First-principles data

Crystal	Case	Functional	Remark	Result
freestanding (112)-oriented tetragonal Hf₀.₅Zr₀.₅O₂ (P42/nmc) thin film with a thickness of 8 cation layers	hkl for a 3.6 × 3.6 × 5.2 Å cell, Hf/Zr planes alternating, 1 × (O → NH) per face per 37 Å²	HSE06 on r2SCAN+rVV10 geometries	this method missed its lab check; it may have no barrier to the lower form; sensitive to the arrangement of H; only metastable; the k-mesh can miss a band edge	ionization energy from the bulk VBM averaged over both surfaces 7.21 eV
a free-standing (111) film of 6 cation layers cut from polar orthorhombic (Pca21) ZrO2	polar axis c, 1×2 cell, with 2 × (OH⁻ added on the positive face and H⁺ added on the negative face), doped with 2 Al for Zr and 1 O vacancy per 92 Å² cell, dopants in the middle layers	r2SCAN+rVV10	not checked against measurements; sensitive to the arrangement of H; the k-mesh can miss a band edge	ionisation energy of the positively polarised face 6.47 eV; ionisation energy at the polarisation's negative face 6.07 eV; P+ surface electron affinity 2.44 eV; EA of the negatively polarized surface 2.04 eV; theoretical E_gap (counting any surface states) 4.03 eV
slab model of the orthorhombic Pca21 HfO₂ (010) surface (free-standing, 6 cation layers)	polarization ∥ c, clean 2 × 1 supercell (53 Å²), 1 Si in place of Hf, middle layers	r2SCAN+rVV10	not checked against measurements; the k-mesh can miss a band edge	surface ionization energy, face with the higher undoped-film vacuum level 8.18 eV; ionisation potential at the surface with the lower vacuum level before doping 8.09 eV; EA, face with the higher undoped vacuum level 3.97 eV; χ, face with the lower vacuum level pre-doping 3.88 eV; theoretical E_gap (counting any surface states) 4.21 eV
a free-standing (101) film of 6 cation layers cut from tetragonal (P42/nmc) Hf0.5Zr0.5O2	indexed on a 3.6 × 3.6 × 5.2 Å cell, Hf and Zr in alternate planes, with 2 H2O taken up on each face, doped with 1 Ti for Hf per 45 Å² cell, dopants in the second cation layer at the face with the higher vacuum level before doping	r2SCAN+rVV10	not checked against measurements; sensitive to the arrangement of H; the k-mesh can miss a band edge	surface ionization energy, face with the higher undoped-film vacuum level 7.03 eV; ionisation potential at the surface with the lower vacuum level before doping 6.75 eV; EA, face with the higher undoped vacuum level 3.31 eV; χ, face with the lower vacuum level pre-doping 3.03 eV; theoretical E_gap (counting any surface states) 3.72 eV
slab model of the orthorhombic Pca21 HfO₂ (011) surface (free-standing, 8 cation layers)	polar c axis, bare surfaces	one-shot HSE06 on r2SCAN+rVV10 orbitals and geometries	not checked against measurements; it may have no barrier to the lower form; only metastable; the k-mesh can miss a band edge	ionisation energy of the positively polarised face 5.17 eV; ionisation energy at the polarisation's negative face 7.23 eV; P+ surface electron affinity 1.49 eV; EA of the negatively polarized surface 3.55 eV; theoretical E_gap (counting any surface states) 3.68 eV
a free-standing (101) film of 8 cation layers cut from polar orthorhombic (Pca21) ZrO2	polar axis c, with 1 × (O replaced by NH) on each face per 37 Å² cell	r2SCAN+rVV10	not checked against measurements; it may have no barrier to the lower form; sensitive to the arrangement of H; only metastable; the k-mesh can miss a band edge	ionisation energy of the positively polarised face 4.59 eV; EA of the negatively polarized surface 3.41 eV; theoretical E_gap (counting any surface states) 2.77 eV
a free-standing (-111) film of 6 cation layers cut from monoclinic (P21/c) HfO2	bare, doped with 2 In for Hf and 1 O vacancy per 44 Å² cell, dopants in the second cation layer	one-shot HSE06 on r2SCAN+rVV10 orbitals and geometries	not checked against measurements; includes a move of the O vacancy to the surface; the k-mesh can miss a band edge	ionisation energy I for the face near the dopant sites 6.78 eV; electron affinity of the surface near the dopants 2.40 eV
a free-standing (100) film of 2 cation layers cut from α-PbO2-type (Pbcn) SnO2	indexed on a 4.7 × 5.7 × 5.2 Å cell, bare	one-shot HSE06 on r2SCAN+rVV10 orbitals and geometries	this method missed its lab check; the k-mesh can miss a band edge	ionization energy from the bulk VBM averaged over both surfaces 9.62 eV